* amorphous indium gallium oxide with an atomic In:Ga ratio of 1:5, O atom (bonded to 1 In and 3 Ga; 3.78 Å from the defect) at interstitial H (charge +1; as a hydroxyl; nearest metals Ga at 2.3 Å, In at 2.4 Å, Ga at 2.5 Å, In at 2.7 Å and Ga at 2.8 Å): r2SCAN (remark: such values missed their lab check; a learned potential made the glass; the sign means little, as η is near 1) quadrupole coupling C_Q of ¹⁷O 2.48 MHz, field-gradient asymmetry η 0.91
* amorphous indium zinc oxide with an atomic In:Zn ratio of 5:1, O atom (bonded to 3 In; 2.98 Å from the defect) at an O vacancy (charge +2; the missing O was bonded to 3 In and 1 Zn; nearest metals Zn at 2.1 Å, In at 2.4 Å, In at 2.5 Å, In at 2.6 Å and In at 3.1 Å): LAK on r2SCAN geometries (remark: such values missed their lab check; a learned potential made the glass) quadrupole coupling C_Q of ¹⁷O 5.17 MHz
* amorphous InGaZnO_x (In/Ga/Zn molar ratio 5/1/3), O atom (bonded to 2 In and 2 Zn; 2.97 Å from the defect) at an O vacancy (charge +2; the missing O was bonded to 1 In, 1 Ga and 1 Zn; nearest metals Ga at 1.8 Å, Zn at 2.1 Å, In at 2.4 Å, Zn at 3.3 Å and In at 3.4 Å): LAK on r2SCAN geometries (remark: such values missed their lab check; a learned potential made the glass) quadrupole coupling C_Q of ¹⁷O 3.52 MHz
* amorphous Ga$_2$O$_3$ (a-Ga$_2$O$_3$), O atom (bonded to 2 Ga; to 3 Ga without the defect; 2.49 Å from the defect) at an O vacancy (charge +2; the missing O was bonded to 2 Ga; nearest metals Ga at 2.5 Å, Ga at 2.9 Å, Ga at 3.2 Å, Ga at 3.4 Å and Ga at 3.6 Å): r2SCAN (remark: such values missed their lab check; a learned potential made the glass; includes a lasting rearrangement of the glass) quadrupole coupling C_Q of ¹⁷O 5.52 MHz, field-gradient asymmetry η 0.48
* amorphous InGaZnO_x (In/Ga/Zn molar ratio 3/1/1), O atom (bonded to 1 In and 2 Ga; 3.33 Å from the defect) at an O vacancy holding one H (charge -1; as H on metal; the missing O was bonded to 3 In and 1 Ga; nearest metals Ga at 1.6 Å, In at 1.8 Å, In at 2.3 Å, In at 2.7 Å and In at 3.4 Å): HSE06 on r2SCAN geometries (remark: such values missed their lab check; a learned potential made the glass; metals trap two of the electrons, and in HSE06 such forms are almost never as stable as charge +1) quadrupole coupling C_Q of ¹⁷O 5.67 MHz
* amorphous indium gallium oxide with an atomic In:Ga ratio of 1:1, O atom (bonded to 2 In and 1 Ga at 1.84 to 2.20 Å), undefected host, quenched structure no. 6: r2SCAN with semicore states (remark: such values missed their lab check; a learned potential made the glass) quadrupole coupling C_Q of ¹⁷O 6.00 MHz
* amorphous InGaZnO_x (In/Ga/Zn molar ratio 3/1/2), O atom (bonded to 2 In, 1 Ga and 1 Zn; 3.68 Å from the defect) at interstitial H (charge +1; as a hydroxyl; nearest metals Zn at 2.3 Å, Zn at 2.5 Å, Zn at 2.8 Å, Ga at 3.1 Å and Zn at 3.1 Å): HSE06 on r2SCAN geometries (remark: such values missed their lab check; a learned potential made the glass) quadrupole coupling C_Q of ¹⁷O -2.94 MHz
* amorphous InGaZnO_x (In/Ga/Zn molar ratio 4/1/1), O atom (bonded to 4 In; 3.06 Å from the defect) at an O vacancy holding one H (charge -1; as H on metal; the missing O was bonded to 4 In; nearest metals In at 1.6 Å, In at 2.0 Å, In at 2.3 Å, In at 2.7 Å and In at 3.8 Å): LAK on r2SCAN geometries (remark: such values missed their lab check; a learned potential made the glass; it may ionize in a larger cell; metals trap two of the electrons, and in HSE06 such forms are almost never as stable as charge +1) quadrupole coupling C_Q of ¹⁷O 1.95 MHz
* amorphous Ga-Zn oxide (Ga:Zn = 2:1), O atom (bonded to 3 Ga at 1.89 to 2.08 Å), defect-free, quenched sample 7: LAK on r2SCAN geometries (remark: such values missed their lab check; a learned potential made the glass) quadrupole coupling C_Q of ¹⁷O 4.91 MHz
* amorphous In$_2$O$_3$ (a-In$_2$O$_3$), O atom (bonded to 3 In; 2.67 Å from the defect) at an O vacancy (charge 0; the missing O was bonded to 4 In; nearest metals In at 1.7 Å, In at 2.2 Å, In at 2.3 Å, In at 2.6 Å and In at 3.8 Å): r2SCAN (remark: such values missed their lab check; a learned potential made the glass; it may ionize in a larger cell; includes a lasting rearrangement of the glass) quadrupole coupling C_Q of ¹⁷O -2.94 MHz, field-gradient asymmetry η 0.27
* amorphous In-Ga-Zn oxide (In:Ga:Zn = 1:3:2), O atom (bonded to 1 Ga and 3 Zn; 3.71 Å from the defect) at interstitial H (charge +1; as a hydroxyl; nearest metals Ga at 2.3 Å, Zn at 2.4 Å, Zn at 2.4 Å, Ga at 2.7 Å and Zn at 2.7 Å): r2SCAN (remark: such values missed their lab check; a learned potential made the glass) quadrupole coupling C_Q of ¹⁷O 2.82 MHz, field-gradient asymmetry η 0.69
* amorphous InGaZnO_x (In/Ga/Zn molar ratio 1/4/1), O atom (bonded to 1 Ga and 3 Zn; 2.85 Å from the defect) at interstitial H (charge -1; as a hydroxyl; nearest metals Ga at 2.4 Å, Ga at 2.5 Å, Ga at 2.6 Å, Ga at 3.0 Å and In at 3.1 Å): HSE06 on r2SCAN geometries (remark: such values missed their lab check; a learned potential made the glass; metals trap two of the electrons, and in HSE06 such forms are almost never as stable as charge +1) quadrupole coupling C_Q of ¹⁷O -3.75 MHz
* amorphous indium gallium oxide with an atomic In:Ga ratio of 2:1, O atom (bonded to 4 In; 3.26 Å from the defect) at an O vacancy holding two H (charge 0; as two H on metals; the missing O was bonded to 4 In; nearest metals In at 2.2 Å, In at 2.2 Å, In at 2.3 Å, In at 2.4 Å and Ga at 3.7 Å): r2SCAN (remark: such values missed their lab check; a learned potential made the glass) quadrupole coupling C_Q of ¹⁷O 2.11 MHz, field-gradient asymmetry η 0.64
* amorphous In-Ga-Zn oxide (In:Ga:Zn = 2:1:2), O atom (bonded to 1 In and 2 Zn; 3.43 Å from the defect) at an O vacancy holding one H (charge +1; as H on metal; the missing O was bonded to 2 In and 1 Ga; nearest metals In at 2.0 Å, Ga at 2.0 Å, In at 2.1 Å, Ga at 3.2 Å and Zn at 3.6 Å): HSE06 on r2SCAN geometries (remark: such values missed their lab check; a learned potential made the glass; includes a lasting rearrangement of the glass) quadrupole coupling C_Q of ¹⁷O -1.64 MHz
* amorphous gallium zinc oxide with an atomic Ga:Zn ratio of 1:2, O atom (bonded to 2 Ga and 1 Zn; 3.98 Å from the defect) at an O vacancy (charge +2; the missing O was bonded to 2 Ga and 1 Zn; nearest metals Zn at 2.8 Å, Ga at 2.9 Å, Ga at 3.0 Å, Zn at 3.0 Å and Ga at 3.3 Å): r2SCAN (remark: such values missed their lab check; a learned potential made the glass; includes a lasting rearrangement of the glass) quadrupole coupling C_Q of ¹⁷O 5.64 MHz, field-gradient asymmetry η 0.49
* amorphous In-Ga-Zn oxide (In:Ga:Zn = 2:1:3), O atom (bonded to 1 Ga and 2 Zn; 2.86 Å from the defect) at an O vacancy holding one H (charge +1; as H on metal; the missing O was bonded to 2 In and 2 Zn; nearest metals Zn at 2.0 Å, In at 2.1 Å, In at 2.4 Å, Zn at 2.5 Å and Zn at 3.5 Å): r2SCAN (remark: such values missed their lab check; a learned potential made the glass) quadrupole coupling C_Q of ¹⁷O 4.55 MHz, field-gradient asymmetry η 0.17
* amorphous InGaZnO_x (In/Ga/Zn molar ratio 1/2/1), O atom (bonded to 2 Ga and 1 Zn; to 1 In, 2 Ga and 1 Zn without the defect; 2.85 Å from the defect) at interstitial H (charge +1; as a hydroxyl; nearest metals Ga at 2.3 Å, Ga at 2.4 Å, In at 2.8 Å, Ga at 2.9 Å and In at 3.0 Å): r2SCAN (remark: such values missed their lab check; a learned potential made the glass; includes a lasting rearrangement of the glass) quadrupole coupling C_Q of ¹⁷O 5.05 MHz, field-gradient asymmetry η 0.37
* amorphous InGaZnO_x (In/Ga/Zn molar ratio 1/1/4), O atom (bonded to 2 Ga and 1 Zn; 3.82 Å from the defect) at an O vacancy with one H 4.2 Å away (charge -1; as H on metal; the missing O was bonded to 1 In and 3 Zn; the metals nearest to the vacant site are Ga at 1.5 Å, In at 1.8 Å, Zn at 2.5 Å, Zn at 2.6 Å and Zn at 3.3 Å): r2SCAN (remark: such values missed their lab check; a learned potential made the glass; metals trap two of the electrons, and in HSE06 such forms are almost never as stable as charge +1) quadrupole coupling C_Q of ¹⁷O 5.41 MHz, field-gradient asymmetry η 0.33
* amorphous InGaZnO_x (In/Ga/Zn molar ratio 2/3/1), O atom (bonded to 1 In, 1 Ga and 2 Zn at 1.87 to 2.38 Å), undefected host, quenched structure no. 4: LAK on r2SCAN geometries (remark: such values missed their lab check; a learned potential made the glass) quadrupole coupling C_Q of ¹⁷O -2.50 MHz
* amorphous InGaZnO_x (In/Ga/Zn molar ratio 5/1/6), O atom (bonded to 2 In, 1 Ga and 1 Zn; 2.88 Å from the defect) at an O vacancy holding one H (charge +1; as H on metal; the missing O was bonded to 3 In; nearest metals In at 2.1 Å, In at 2.3 Å, In at 2.5 Å, Zn at 3.4 Å and In at 3.5 Å): HSE06 on r2SCAN geometries (remark: such values missed their lab check; a learned potential made the glass) quadrupole coupling C_Q of ¹⁷O 3.77 MHz
* amorphous In-Ga-Zn oxide (In:Ga:Zn = 10:1:1), O atom (bonded to 3 In; 3.42 Å from the defect) at an O vacancy holding one H (charge +1; as H on metal; the missing O was bonded to 3 In and 1 Ga; nearest metals Ga at 1.9 Å, In at 2.3 Å, In at 2.5 Å, In at 2.8 Å and In at 3.5 Å): r2SCAN (remark: such values missed their lab check; a learned potential made the glass) quadrupole coupling C_Q of ¹⁷O 5.23 MHz, field-gradient asymmetry η 0.17
* amorphous indium zinc oxide with an atomic In:Zn ratio of 1:1, O atom (bonded to 4 In; 3.51 Å from the defect) at interstitial H (charge +1; as a hydroxyl; nearest metals In at 2.6 Å, In at 2.7 Å, In at 2.8 Å, Zn at 3.0 Å and In at 3.1 Å): LAK on r2SCAN geometries (remark: such values missed their lab check; a learned potential made the glass) quadrupole coupling C_Q of ¹⁷O -1.32 MHz
* amorphous gallium zinc oxide with an atomic Ga:Zn ratio of 5:1, O atom (bonded to 3 Ga; 2.59 Å from the defect) at interstitial H (charge -1; as H on metal; nearest metals Ga at 1.6 Å, Ga at 2.6 Å, Ga at 2.7 Å, Ga at 2.8 Å and Zn at 2.9 Å): LAK on r2SCAN geometries (remark: such values missed their lab check; a learned potential made the glass; usually not the lowest form at this charge) quadrupole coupling C_Q of ¹⁷O 3.76 MHz
* amorphous indium gallium oxide with an atomic In:Ga ratio of 3:1, O atom (bonded to 4 In at 2.14 to 2.27 Å), undefected host, quenched structure no. 6: LAK on r2SCAN geometries (remark: such values missed their lab check; a learned potential made the glass) quadrupole coupling C_Q of ¹⁷O -1.83 MHz
* amorphous indium gallium oxide with an atomic In:Ga ratio of 1:2, O atom (bonded to 2 In and 2 Ga; 2.43 Å from the defect) at an O vacancy holding one H (charge +1; as H on metal; the missing O was bonded to 3 In and 1 Ga; nearest metals Ga at 1.9 Å, In at 2.1 Å, In at 2.3 Å, In at 2.7 Å and In at 3.6 Å): HSE06 on r2SCAN geometries (remark: such values missed their lab check; a learned potential made the glass) quadrupole coupling C_Q of ¹⁷O 3.16 MHz
* amorphous InGaZnO_x (In/Ga/Zn molar ratio 3/2/1), O atom (bonded to 1 In and 2 Ga at 1.84 to 2.11 Å), undefected host, quenched structure no. 3: r2SCAN with semicore states (remark: such values missed their lab check; a learned potential made the glass) quadrupole coupling C_Q of ¹⁷O 4.96 MHz
* amorphous indium zinc oxide with an atomic In:Zn ratio of 2:1, O atom (bonded to 3 In and 1 Zn at 2.04 to 2.17 Å) (the higher in coupling of 2 such), undefected host, quenched structure no. 5: r2SCAN with semicore states (remark: such values missed their lab check; a learned potential made the glass) quadrupole coupling C_Q of ¹⁷O 3.50 MHz
* amorphous In-Ga-Zn oxide (In:Ga:Zn = 1:3:6), O atom (bonded to 2 In and 2 Zn at 2.00 to 2.32 Å), defect-free, quenched sample 6: r2SCAN with semicore states (remark: such values missed their lab check; a learned potential made the glass) quadrupole coupling C_Q of ¹⁷O -2.84 MHz
* amorphous Ga-Zn oxide (Ga:Zn = 1:1), O atom (bonded to 2 Ga and 1 Zn at 1.82 to 1.95 Å) (the higher in coupling of 2 such), defect-free, quenched sample 6: LAK on r2SCAN geometries (remark: such values missed their lab check; a learned potential made the glass) quadrupole coupling C_Q of ¹⁷O 5.93 MHz
* amorphous indium zinc oxide with an atomic In:Zn ratio of 1:3, O atom (bonded to 4 Zn; 3.72 Å from the defect) at an O vacancy with one H 2.2 Å away (charge -1; as H on metal; the missing O was bonded to 1 In and 3 Zn; the metals nearest to the vacant site are Zn at 1.6 Å, In at 1.9 Å, Zn at 2.1 Å, Zn at 2.2 Å and Zn at 3.2 Å): r2SCAN (remark: such values missed their lab check; a learned potential made the glass; the structure isn't a minimum in HSE06; it may ionize in a larger cell; metals trap two of the electrons, and in HSE06 such forms are almost never as stable as charge +1) quadrupole coupling C_Q of ¹⁷O 1.34 MHz, field-gradient asymmetry η 0.82
* amorphous indium zinc oxide with an atomic In:Zn ratio of 1:5, O atom (bonded to 1 In and 3 Zn; 2.84 Å from the defect) at interstitial H (charge +1; as a hydroxyl; nearest metals Zn at 2.2 Å, Zn at 2.4 Å, Zn at 2.5 Å, Zn at 2.6 Å and Zn at 3.0 Å): LAK on r2SCAN geometries (remark: such values missed their lab check; a learned potential made the glass; includes a lasting rearrangement of the glass) quadrupole coupling C_Q of ¹⁷O -1.69 MHz
* amorphous InGaZnO$_4$ (a-InGaZnO$_4$), O atom (bonded to 3 In; 3.09 Å from the defect) at an O vacancy holding one H (charge -1; as H on metal; the missing O was bonded to 3 In and 1 Zn; nearest metals In at 1.7 Å, Zn at 1.7 Å, In at 2.1 Å, In at 2.5 Å and Ga at 3.6 Å): LAK on r2SCAN geometries (remark: such values missed their lab check; a learned potential made the glass; it may ionize in a larger cell; metals trap two of the electrons, and in HSE06 such forms are almost never as stable as charge +1) quadrupole coupling C_Q of ¹⁷O 4.45 MHz